Calculated properties

The band of the C-C stretch of CH3 bonded to C (mixed with the N-C stretch of CH2 bonded to C and N; rock of CH3 bonded to C; the lower in wavenumber of 2 such; one mode per cell) at the reacting site before the step O-H* + O-Hf(NEtMe)3* → (O)2Hf(NEtMe)2* + HNEtMe (earlier: Hf(NEtMe)4 binds at O-H and loses NEtMe as HNEtMe) on a-SiO₂ surface at a coverage of 4.1 OH/nm² (1.5 nm² cell) was studied in rev-vdW-DF2 (remark: one small patch, and a learned potential made the glass), where its d_avg of the bonds involved in the stretching mode equals 1.530 Å.

Within HSE06 ΔSCF on r²SCAN+rVV10 geometries, a Cl atom (bonded to Hf) of intact adsorbed HfCl4 on bare monoclinic HfO2(001) (coverage 0.95 per nm²) (remark: its lab check passed, but had no case like this; the surface is metastable, as it has a lower form; partly dissociated, with a bond stretched by over 18%; a bond of the surface opens) is found to have a Cl 2p3/2 binding energy (referenced to the vacuum level of the adsorbate-free surface, calibrated to one measured line) of 203.76 eV.